{"compound": "amorphous HfO2 with 6.7 OH per nm²", "system": "reaction O-H* + Hf(NMe2)4 → O-Hf(NMe2)3* + HNMe2 (Hf(NMe2)4 = tetrakis(dimethylamido)hafnium) at a full inhibitor layer of bis(dimethylamino)dimethylsilane (bound by SiMe2(NMe2)2 + H* → SiC4H12N* + C2H7N; 1.7 per nm²), less one molecule per cell,, 1.19 nm² cell, gas at 10 Pa", "method": "transition-state theory on ωB97M-V//r2SCAN+rVV10", "remark": "not checked against measurements; one patch of a glass that a learned potential made; other bonds change too; with estimated vibrations", "log10(k/s⁻¹) from the adsorbed state at 250 °C": 11.5, "log k_b (base 10, backward reaction, s⁻¹) at 250 °C": 11.5, "log10 of the probability of reaction per gas-surface collision at 250 °C": 0.0}
{"compound": "W (110), bare", "system": "reaction AlMe2(OiPr) → AlC4H10O* + CH3* (AlMe2(OiPr) = isopropoxodimethylaluminium), surface cell area 1.13 nm², p = 10 Pa", "method": "transition-state theory on rev-vdW-DF2//r2SCAN+rVV10", "remark": "this method missed its lab check on sticking probabilities; an unconfirmed saddle; with estimated vibrations", "log10(k/s⁻¹) from the adsorbed state at 250 °C": 12.9, "log k_b (base 10, backward reaction, s⁻¹) at 250 °C": 8.7, "log10 of the forward rate per site in s⁻¹ at 250 °C, ignoring the reverse reaction": 4.3}
{"compound": "amorphous Si3N4 with 4.3 NH2 and 4.3 NH per 100 Å² of surface", "system": "reaction MoCl5 → MoCl5* (in which the surface's Si-N bond parts), surface cell area 1.16 nm², p = 10 Pa", "method": "transition-state theory on rev-vdW-DF2//r2SCAN+rVV10", "remark": "this method missed its lab check on sticking probabilities; includes a surface proton's move; its edge-sharing tetrahedra may be unusually reactive; one patch of a glass that a learned potential made; the slab has a lower form; with estimated vibrations", "log10(k/s⁻¹) from the adsorbed state at 250 °C": 0.5}
{"compound": "SiOCH, modeled as methylated amorphous SiO2 with 2.8 Si-CH3 and 1.4 OH per nm²", "system": "reaction O-H* + Ru(cymene)(chd) → O-Ru(chd)(cymene·H)* (Ru(cymene)(chd) = (1,3-cyclohexadiene)(p-cymene)ruthenium) at a full inhibitor layer of acetic acid (bound by AcOH + OH* → C2H3O2* + H2O; 0.7 per nm²), surface cell area 1.45 nm², p = 10 Pa", "method": "transition-state theory on HSE06-D3(BJ)//r2SCAN+rVV10", "remark": "not checked against measurements; an unconfirmed saddle; one patch of a glass that a learned potential made; the slab may have a lower form; with estimated vibrations", "log10(k/s⁻¹) from the adsorbed state at 250 °C": -10.5}
{"compound": "amorphous TiO2 surface bearing 4.1 OH groups per nm²", "system": "reaction C5H13O2Si* + H2O → C5H14O3Si + H* at a full inhibitor layer of trimethoxy(propyl)silane (bound by Si(nPr)(OMe)3 + H* → SiC5H13O2* + CH4O; 2.0 per nm²), surface cell area 1.46 nm², p = 10 Pa", "method": "transition-state theory on HSE06-D3(BJ)//r2SCAN+rVV10", "remark": "r2SCAN+rVV10 missed its lab check on layers' densities and losses; one patch of a glass that a learned potential made; the reference surface relaxed to a lower form", "log10(k/s⁻¹) from the adsorbed state at 250 °C": -5.0}
{"compound": "Ru (0001), bare", "system": "reaction Ru(chd)(CO)3 → Ru(chd)(CO)3* (between the inhibitors; Ru(chd)(CO)3 = tricarbonyl(1,3-cyclohexadiene)ruthenium) at a full inhibitor layer of ethanol (bound by EtOH → C2H5O* + ½ H2; 5.7 per nm²), less one molecule per cell,, surface cell area 1.57 nm², p = 10 Pa", "method": "transition-state theory on rev-vdW-DF2//r2SCAN+rVV10", "remark": "not checked against measurements; from a constrained structure, not a true saddle; the top may be a constrained point on the way into the layer; with estimated vibrations", "log10(k/s⁻¹) from the adsorbed state at 250 °C": -0.6}
{"compound": "pristine TiN(100)", "system": "reaction Ru(EtCp)(dmpd) → C14H19Ru* + H* (by C-H scission, with the H going to the surface's N; Ru(EtCp)(dmpd) = (2,4-dimethylpentadienyl)(ethylcyclopentadienyl)ruthenium), surface cell area 1.16 nm², p = 10 Pa", "method": "transition-state theory on optB88-vdW//r2SCAN+rVV10", "remark": "r2SCAN+rVV10 missed its lab check on sticking probabilities; with estimated vibrations", "log10(k/s⁻¹) from the adsorbed state at 250 °C": 1.9}
{"compound": "amorphous Al2O3 surface bearing 7.2 OH groups per nm²", "system": "reaction O-H* + AlMe2(OiPr) → O-AlMe(OiPr)* + CH4 (AlMe2(OiPr) = isopropoxodimethylaluminium) at a full inhibitor layer of (dimethylamino)trimethylsilane (bound by SiMe3(NMe2) + H* → SiC3H9* + C2H7N; 2.7 per nm²), surface cell area 1.11 nm², p = 10 Pa", "method": "transition-state theory on ωB97M-V//r2SCAN+rVV10", "remark": "not checked against measurements; one patch of a glass that a learned potential made; the slab has a lower form; with estimated vibrations", "log10(k/s⁻¹) from the adsorbed state at 250 °C": 1.0}
{"compound": "Mo (110), bare", "system": "reaction phenol → C6H5O* + H* (by C-H scission), surface cell area 1.12 nm², p = 10 Pa", "method": "transition-state theory on optB88-vdW//r2SCAN+rVV10", "remark": "r2SCAN+rVV10 missed its lab check on sticking probabilities; with estimated vibrations", "log10(k/s⁻¹) from the adsorbed state at 250 °C": 5.4}